With DFT-HSE06, we obtain for Ca$_{2}$Pt$_{4}$CuSi$_{3}$ (space group No. 115) a DOS within ~0.4 eV of E$_{F}$ of 0.426 states/eV per atom. Calculations on a neutral Ru vacancy defect (VRu) (site 1 of 3) in WMoRu$_{5}$Co (space group No. 38) (supercell of 32 atoms) with DFT-r2SCAN yield a DOS within ~0.4 eV of E$_{F}$ of 0.915 states/eV per atom. With DFT-HSE06, we obtain for a neutral P vacancy defect (VP) (site 1 of 2) in Ga$_{6}$N$_{3}$P$_{2}$As (space group No. 6) (supercell of 24 atoms) a DOS within ~0.4 eV of E$_{F}$ of 0.095 states/eV per atom. Calculations on B replacing N (BN) (site 3 of 3) in Ti$_{6}$CN$_{5}$ (space group No. 164) (on 1 of 20 sublattice sites) with DFT-r2SCAN yield a DOS within ~0.4 eV of E$_{F}$ of 0.372 states/eV per atom. Calculations on P substituting for Bi in LaNiBi (space group P63/mmc) (1 in 12) with r2SCAN+rVV10 yield a DOS within ~0.4 eV of E$_{F}$ of 0.479 states/eV per atom. With DFT-r2SCAN, we obtain for a neutral Mg vacancy defect (VMg) in ordered MgGa$_{4.5}$Al$_{0.5}$ (space group No. 123) (supercell of 24 atoms) a DOS within ~0.4 eV of E$_{F}$ of 0.357 states/eV per atom. With DFT-PBEsol, we obtain for Cd replacing Ti (CdTi) in Ti$_{2}$Ag (space group No. 139) (5.56% Cd-doped) a DOS within ~0.4 eV of E$_{F}$ of 0.795 states/eV per atom. Calculations on Ti6NbBi (space group Amm2) with DFT-r2SCAN yield a DOS within ~0.4 eV of E$_{F}$ of 1.125 states/eV per atom. Calculations on Ta replacing Mo (TaMo) (site 2 of 2) in NaMoO$_{2}$ (space group No. 2) (on 1 of 8 sublattice sites) with DFT-r2SCAN yield a DOS within ~0.4 eV of E$_{F}$ of 0.138 states/eV per atom. Calculations on Nb replacing Hf (NbHf) (site 2 of 3) in Hf$_{3}$W$_{3}$C$_{4}$Si$_{2}$ (space group No. 156) (16.7% Nb-doped) with DFT-PBEsol yield a DOS within ~0.4 eV of E$_{F}$ of 0.424 states/eV per atom. Calculations on PdAu$_{2}$In (space group No. 119) with SCAN+rVV10 yield a DOS within ~0.4 eV of E$_{F}$ of 0.348 states/eV per atom. Calculations on TiNb$_{3}$Co$_{7}$Cu (space group No. 160) with DFT-HSE06 yield a DOS within ~0.4 eV of E$_{F}$ of 0.651 states/eV per atom. With optB88-vdW, we obtain for Si replacing Sb (SiSb) in ScNi$_{2}$Sb (space group No. 225) (on 1 of 8 sublattice sites) a DOS within ~0.4 eV of E$_{F}$ of 0.533 states/eV per atom. Calculations on a neutral Ni vacancy defect (VNi) in Fe$_{2}$Co$_{5}$Ni (space group No. 139) (supercell of 32 atoms) with DFT-PBEsol (remark: doubtful: two programs disagree under PBEsol) yield a DOS within ~0.4 eV of E$_{F}$ of 1.129 states/eV per atom and a spin polarisation near the Fermi level of -42.83 %. With MVS, we obtain for ScNiGa$_{2}$ (space group No. 63) a DOS within ~0.4 eV of E$_{F}$ of 0.376 states/eV per atom. Calculations on Zr4NiZn3 (space group P4/mmm) with r2SCAN+SOC yield a DOS within ~0.4 eV of E$_{F}$ of 0.739 states/eV per atom. Calculations on a neutral Ca interstitial (Ca$_{\mathrm{i}}$) in Ca$_{3}$Cu$_{2}$O$_{4}$Br$_{2}$ (space group No. 139) (supercell of 33 atoms) with mTASK yield a DOS within ~0.4 eV of E$_{F}$ of 0.109 states/eV per atom. Calculations on MgYPt$_{6}$ (space group No. 123) with DFT-r2SCAN yield a DOS within ~0.4 eV of E$_{F}$ of 0.709 states/eV per atom. With r2SCAN+rVV10, we obtain for CoCuSn$_{2}$ (space group No. 187) a DOS within ~0.4 eV of E$_{F}$ of 0.657 states/eV per atom. Calculations on Ta$_{8}$AgAu$_{3}$ (space group No. 1) with DFT-PBEsol (remark: doubtful: it relaxed to a cell whose proportions differ from the given one's by over 8%) yield a DOS within ~0.4 eV of E$_{F}$ of 0.798 states/eV per atom and an E$_{mix}$ (ref. Ta$_{2}$Au and Ta$_{2}$Ag, both C2/m) of -1.333 meV/atom. With DFT-PBEsol, we obtain for In replacing Pd (InPd) in PdAu$_{3}$Ag$_{5}$Sn$_{3}$ (space group No. 156) (on 1 of 4 sublattice sites) a DOS within ~0.4 eV of E$_{F}$ of 0.332 states/eV per atom. With rev-vdW-DF2, we obtain for MoP (space group P3m1) a DOS within ~0.4 eV of E$_{F}$ of 0.410 states/eV per atom. Calculations on a neutral O vacancy defect (VO) in Rb$_{3}$PtO$_{4}$ (space group No. 139) (supercell of 32 atoms) with DFT-r2SCAN yield a DOS within ~0.4 eV of E$_{F}$ of 0.760 states/eV per atom. Calculations on a neutral Ta vacancy (next to 7 Ru and 5 Si) in TaRuSi (space group P21/m) (36-atom cell) with DFT-PBEsol yield a DOS within ~0.4 eV of E$_{F}$ of 0.646 states/eV per atom. With DFT-r2SCAN, we obtain for Hf replacing Ca (HfCa) in Ca$_{2}$YCu$_{4}$Ge$_{4}$ (space group No. 12) (on 1 of 6 sublattice sites) a DOS within ~0.4 eV of E$_{F}$ of 0.327 states/eV per atom. With DFT-r2SCAN, we obtain for S replacing O (SO) in LaRu$_{4}$Cu$_{3}$O$_{12}$ (space group No. 204) (on 1 of 24 sublattice sites) a DOS within ~0.4 eV of E$_{F}$ of 0.731 states/eV per atom. With optPBE-vdW, we obtain for Al substituting for Co in La3CoBi (space group R-3m) (1 in 7) a DOS within ~0.4 eV of E$_{F}$ of 0.953 states/eV per atom. With vdW-DF, we obtain for Zn replacing Al (ZnAl) (site 1 of 4) in NiCu$_{3}$Al$_{2}$ (space group No. 156) (8.33% Zn-doped) (remark: doubtful: the cells may be in different spin or electronic states, so their differences needn't come from the stated change) a DOS within ~0.4 eV of E$_{F}$ of 0.502 states/eV per atom and a total spin moment m$_{s}$ of the cell of 0.510 μB. Calculations on a neutral Co vacancy defect (VCo) (8-fold site) in Fe$_{4}$Co$_{3}$Ni (space group No. 47) (supercell of 32 atoms) with BEEF-vdW yield a DOS within ~0.4 eV of E$_{F}$ of 0.912 states/eV per atom, a spin polarisation near the Fermi level of -69.98 %, a total spin moment m$_{s}$ of the cell of 64.89 μB and a largest local magnetic moment (spin contribution) of 2.759 μB. With DFT-HSE06, we obtain for SrLaAg$_{10}$ (space group No. 47) a DOS within ~0.4 eV of E$_{F}$ of 0.420 states/eV per atom. Calculations on Sc replacing Ti (ScTi) in Ti$_{2}$FePt (space group No. 123) (on 1 of 16 sublattice sites) with DFT-PBEsol yield a DOS within ~0.4 eV of E$_{F}$ of 0.905 states/eV per atom. With rMS-RPBEl, we obtain for CaYSe$_{2}$ (space group No. 123) a DOS within ~0.4 eV of E$_{F}$ of 0.304 states/eV per atom.